Calculated properties

GGA-PBEsol run on Ag2ScGaSe2Te2 (C2) (remark: doubtful) finished: average electron effective mass = 0.29 m_e
r²SCAN run on Pb4Se2STe (Pm) (remark: doubtful: it relaxed to a cell whose proportions differ from the given one's by over 8%) finished: average electron effective mass = 0.47 m_e
DFT-LDA run on BrClH₂O₂Rb₄ (Pm) finished: average electron effective mass = 0.38 m_e
r2SCAN+D3(BJ)-ATM+SOC run on BeCdTe₄Zn₂ (R3m) finished: average electron effective mass = 0.13 m_e
GGA-PBEsol run on Al₅As₃PSb (Imm2) (remark: doubtful) finished: average electron effective mass = 0.35 m_e
r2SCAN+rVV10 run on Pb₃S₂Se₄Sn₃ (P1) (remark: doubtful) finished: average electron effective mass = 0.24 m_e
r²SCAN run on ordered AlAs₀.₅Sb₀.₅ (Pmm2) finished: average electron effective mass = 0.27 m_e
r²SCAN run on CdMg₂Te₆Zn₃ (P3m1) finished: average electron effective mass = 0.14 m_e
GGA-PBEsol run on Al₄As₄InSb (R3m) finished: average electron effective mass = 0.08 m_e
GGA-PBEsol run on NaSSe₂Tl (Cm) finished: average electron effective mass = 0.25 m_e
r²SCAN run on As₄CdMgSn₂ (I4̄) finished: average electron effective mass = 0.05 m_e
GGA-PBEsol run on rock-salt LiCl (Fm-3m) finished: average electron effective mass = 0.46 m_e
GGA-PBEsol run on MgS₅Sr₄ (I4/mmm) finished: average electron effective mass = 0.43 m_e
r²SCAN run on Cu₂HgSe₄Si (I4̄2m) (remark: doubtful: the gap is so narrow that the bands may be inverted) finished: average electron effective mass = 0.05 m_e
DFT-LDA run on Al₂GeO₅ (Cmcm) finished: average electron effective mass = 0.44 m_e
r²SCAN run on LiPdTiTl (F4̄3m) finished: average electron effective mass = 1.70 m_e
BEEF-vdW run on Cd₂MgS₃SeZn (Cm) finished: average electron effective mass = 0.16 m_e
GGA-PBEsol run on AuO₄Re (I4̄) finished: average electron effective mass = 0.99 m_e
rev-vdW-DF2 run on Cs2AuAs (Cmcm) finished: average electron effective mass = 0.41 m_e
GGA-PBEsol run on As₂K₃Na₆P (Immm) finished: average electron effective mass = 0.08 m_e
GGA-PBEsol run on NiO₆SrTe (P312) finished: average electron effective mass = 2.04 m_e
r²SCAN run on Al₅P₃Se₃ (Pmm2) finished: average electron effective mass = 0.38 m_e
r²SCAN run on In2Ga2AlAs2Sb3 (Cm) finished: average electron effective mass = 0.04 m_e
DFT-LDA run on Se₅Te (C2) (remark: doubtful: the gap is so narrow that the bands may be inverted) finished: average electron effective mass = 0.06 m_e
mBJ run on Al2NP (P3m1) finished: average electron effective mass = 0.25 m_e
rev-vdW-DF2 run on MgSe₃Te₂Zn₄ (Cm) finished: average electron effective mass = 0.09 m_e
DFT-LDA run on Bi₆O₈S (R3̄) finished: average electron effective mass = 0.38 m_e
r²SCAN run on AsGaSSe₃ (P1) finished: average electron effective mass = 0.68 m_e
GGA-PBEsol run on Cu2CdSiS2Te2 (Fmm2) finished: average electron effective mass = 0.14 m_e
TASK run on ordered CrSe₁.₂₅S₀.₇₅ (Cm) finished: average electron effective mass = 1.42 m_e
r²SCAN run on Cl₂F₂KRb (Cmcm) finished: average electron effective mass = 1.72 m_e
GGA-PBEsol run on LiKSO4 (I-4) finished: average electron effective mass = 0.62 m_e